Compound	Case	Theory	Remark	Result
amorphous SiO₂ surface with an OH density of 4.1 nm⁻²	reaction O-H* + Ta(NtBu)(NMe2)3 → O-Ta(NtBu)(NMe2)2* + HNMe2 (Ta(NtBu)(NMe2)3 = (tert-butylimido)tris(dimethylamido)tantalum) at a full inhibitor layer of (dimethylamino)trimethylsilane (bound by SiMe3(NMe2) + H* → SiC3H9* + C2H7N; 2.8 per nm²), less one molecule per cell,, 1.45 nm² cell, gas at 10 Pa	transition-state theory on optB88-vdW//r²SCAN+rVV10	not checked against measurements; includes a rearrangement of the surface; one patch of a glass that a learned potential made; the slab has a lower form; with estimated vibrations	lg(r_net / s⁻¹) per site, competing pathways excluded, T = 150 °C 4.1; lg(r_net / s⁻¹) per site, competing pathways excluded, T = 250 °C 4.1; lg(r_net / s⁻¹) per site, competing pathways excluded, T = 350 °C 3.8
clean Cu(111)	reaction [C4H9S]* + CoCp(CO)2 → C5H5* + [C4H9S]Co(CO)2 (CoCp(CO)2 = dicarbonyl(cyclopentadienyl)cobalt) at a full inhibitor layer of butanethiol (bound by BuSH → C4H9S* + ½ H2; 6.1 per nm²), 1.48 nm² cell, gas at 10 Pa	transition-state theory on r²SCAN+rVV10	not checked against measurements; an inhibitor lifts off the surface, over an unknown barrier; from a constrained structure, not a true saddle; its electronic state is in doubt; the final products' energy is unknown; with estimated vibrations	lg(r_net / s⁻¹) per site, competing pathways excluded, T = 150 °C -39.7; lg(r_net / s⁻¹) per site, competing pathways excluded, T = 250 °C -32.2; lg(r_net / s⁻¹) per site, competing pathways excluded, T = 350 °C -27.1
clean W(110)	reaction HfCp2Me2 → Hf(C5H5)2Me* + Me* (HfCp2Me2 = bis(cyclopentadienyl)dimethylhafnium) at a full inhibitor layer of aniline (bound by aniline → C6H6N* + ½ H2; 2.7 per nm²), less one molecule per cell,, 1.48 nm² cell, gas at 10 Pa	transition-state theory on r²SCAN+rVV10	not checked against measurements; a lower path may exist; the product can fall back, so it assumes a further step that takes 1 s; with estimated vibrations	lg(r_net / s⁻¹) per site, competing pathways excluded, T = 150 °C -4.0; lg(r_net / s⁻¹) per site, competing pathways excluded, T = 250 °C -6.4; lg(r_net / s⁻¹) per site, competing pathways excluded, T = 350 °C -8.0
(0001)-oriented Ru with a (2×2) superstructure of hcp-bound O (one O per four surface Ru atoms)	reaction HfCp(NMe2)3 → Hf(C5H5)(NMe2)2* + NMe2* (HfCp(NMe2)3 = (cyclopentadienyl)tris(dimethylamido)hafnium), 1.01 nm² cell, gas at 10 Pa	transition-state theory on r²SCAN+rVV10	this method missed its lab check on sticking probabilities; crowded by its periodic images; the adsorbed molecule has a nearly broken bond; the product can fall back, so it assumes a further step that takes 1 s	lg(r_net / s⁻¹) per site, competing pathways excluded, T = 150 °C 4.1; lg(r_net / s⁻¹) per site, competing pathways excluded, T = 250 °C 4.1; lg(r_net / s⁻¹) per site, competing pathways excluded, T = 350 °C 3.8; lg(r_net / s⁻¹) per site, competing pathways excluded, T = 450 °C 1.2
amorphous HfO₂ surface with an OH density of 6.7 nm⁻²	reaction O-[C3H9Si]* + ZrCp(NMe2)3 → O-Zr(C5H5)(NMe2)2* + [C3H9Si]NMe2 (ZrCp(NMe2)3 = (cyclopentadienyl)tris(dimethylamido)zirconium) at a full inhibitor layer of (dimethylamino)trimethylsilane (bound by SiMe3(NMe2) + H* → SiC3H9* + C2H7N; 2.5 per nm²), 1.19 nm² cell, gas at 10 Pa	transition-state theory on rev-vdW-DF2//r²SCAN+rVV10	not checked against measurements; a higher saddle may lie on the way; a spectator ligand has slipped on or left its metal; from a constrained structure, not a true saddle; one patch of a glass that a learned potential made; with estimated vibrations	lg(r_net / s⁻¹) per site, competing pathways excluded, T = 150 °C -32.9; lg(r_net / s⁻¹) per site, competing pathways excluded, T = 250 °C -27.7; lg(r_net / s⁻¹) per site, competing pathways excluded, T = 350 °C -24.1
pristine (100) surface of TiN	reaction InMe3 → C3H8In* + H* (by C-H scission, on the surface's metal atoms; InMe3 = trimethylindium) at a full inhibitor layer of butanethiol (bound by BuSH → C4H9S* + ½ H2; 5.6 per nm²), less one molecule per cell,, 1.78 nm² cell, gas at 10 Pa	transition-state theory on r²SCAN+rVV10	not checked against measurements; from a constrained structure, not a true saddle; its electronic state is in doubt; the final products' energy is unknown; the reference layer relaxed to a lower form; with estimated vibrations	lg(r_net / s⁻¹) per site, competing pathways excluded, T = 150 °C -25.3; lg(r_net / s⁻¹) per site, competing pathways excluded, T = 250 °C -20.8; lg(r_net / s⁻¹) per site, competing pathways excluded, T = 350 °C -17.7
wurtzite-type CoO(0001) surface with a bridging OH coverage of 5.7 nm⁻² (model of the native oxide of Co)	reaction Mo(cht)(CO)3 → Mo(cht)(CO)2* + CO (Mo(cht)(CO)3 = tricarbonyl(cycloheptatriene)molybdenum), 1.40 nm² cell, gas at 10 Pa	transition-state theory on HSE06-D3(BJ)//r²SCAN+rVV10	r2SCAN+rVV10 missed its lab check on sticking probabilities; an approximate top, which may be no true saddle; includes a rearrangement of the surface; the adsorbed molecule has a nearly broken bond; the saddle may be that of another motion	lg(r_net / s⁻¹) per site, competing pathways excluded, T = 150 °C -13.4; lg(r_net / s⁻¹) per site, competing pathways excluded, T = 250 °C -10.2; lg(r_net / s⁻¹) per site, competing pathways excluded, T = 350 °C -8.5; lg(r_net / s⁻¹) per site, competing pathways excluded, T = 450 °C -7.2